Calculated properties

* In4As3P in Pmm2, interstitial Mn: r2SCAN+rVV10 change of the cell's net moment with one Mn atom added 4.93 μB